First-principles data

a-InGaZnO4 with an OH site density of 6.9 sites/nm², reaction O-H* + Ru(PhEt)(Et-chd) → O-Ru(PhEt)(Et-chd·H)* (Ru(PhEt)(Et-chd) = (1-ethyl-1,4-cyclohexadiene)(ethylbenzene)ruthenium), in-plane cell area 1.16 nm² by rev-vdW-DF2//r²SCAN+rVV10 (remark: r2SCAN+rVV10 missed its lab check on barriers; a lower path may exist; crowded by its periodic images; one patch of a glass that a learned potential made; the slab has a lower form) → reaction barrier from the adsorbed state 1.11 eV, transition-state energy relative to the separated reactants 0.08 eV